DFT results

Crystal; Symmetry; Case; Functional; Result; lab value
BaIrP; P213; -; PBE; "density 8.61 g/cm³; energy above competing phases -158 meV/atom; cohesive energy 5.18 eV/atom; states at Fermi level 0.31 per eV per atom"; -
sphalerite zinc telluride; -; -; PBE; "density 5.43 g/cm³; energy above competing phases -430 meV/atom; cohesive energy 2.23 eV/atom"; density = 5.636 g/cm³ (cubic, single crystal, 298 K), cohesive energy = 2.28 eV per atom (printed per chemical bond, four bonds per atom pair)
vanadium(II) oxide; P3m1, No. 156; -; r²SCAN+U; "density 5.51 g/cm³; energy above competing phases 45 meV/atom"; VO (rock salt, Fm-3m): density = 5.55 g/cm³ (298.15 K, highly defective lattice, about 15% below X-ray density, pyknometry)
KTlCl₄; I4₁/a, No. 88; -; r²SCAN+rVV10; "density 3.62 g/cm³; energy above competing phases -5 meV/atom; cohesive energy 2.82 eV/atom"; -
La₂CuNiO₆; C2/m, No. 12; -; r²SCAN+U; "density 7.22 g/cm³; energy above competing phases 24 meV/atom; states at Fermi level 0.10 per eV per atom"; -
RbMnReCl₇; P3m1, No. 156; -; r²SCAN+U; "density 3.52 g/cm³; energy above competing phases 96 meV/atom"; -
titania; I4/mmm, No. 139; -; r²SCAN; "density 3.73 g/cm³; energy above competing phases 44 meV/atom; cohesive energy 6.74 eV/atom"; "TiO2 (phase not stated): cohesive energy = 6.45 eV per atom (heats of formation); TiO2 (rutile, P42/mnm): density = 4.25 g/cm³"
K2Si4S9; P1; -; r²SCAN; "density 2.25 g/cm³; energy above competing phases 65 meV/atom; cohesive energy 4.06 eV/atom"; -
CsMn2F6; Fd-3m; -; r²SCAN; "density 4.02 g/cm³; energy above competing phases -16 meV/atom; cohesive energy 4.37 eV/atom; states at Fermi level 0.19 per eV per atom"; -
NaSr₂LaTe₄; Cmmm, No. 65; -; r²SCAN; "density 4.78 g/cm³; energy above competing phases 32 meV/atom; cohesive energy 4.03 eV/atom"; -
NiFeReO6; P42nm; -; r²SCAN+U; density 6.94 g/cm³; -
Rb2KInF6; C2/c; -; r²SCAN; "density 3.47 g/cm³; energy above competing phases 33 meV/atom; cohesive energy 3.96 eV/atom"; -
La₂Mo₅O₂N₇; P4/mmm, No. 123; -; r²SCAN; "density 7.59 g/cm³; cohesive energy 5.94 eV/atom; states at Fermi level 0.16 per eV per atom"; -
sodium tetrathiovanadate; I4̄3m, No. 217; -; r²SCAN; "density 2.37 g/cm³; cohesive energy 3.68 eV/atom"; -
tungsten monocarbide; P6₃/mmc, No. 194; NSP calculation; r²SCAN; "density 15.90 g/cm³; cohesive energy 7.73 eV/atom; states at Fermi level 0.217 per eV per atom"; "WC (P-6m2): density = 15.7 g/cm³ (pore-free); WC (hexagonal, P-6m2): cohesive energy = 8.31 eV per atom (atomization energy from thermochemical data at 298 K)"
K₃Nb₂W₂O₁₂; P4̄m2, No. 115; -; PBE; "density 5.73 g/cm³; energy above competing phases 33 meV/atom; cohesive energy 6.08 eV/atom; states at Fermi level 0.15 per eV per atom"; -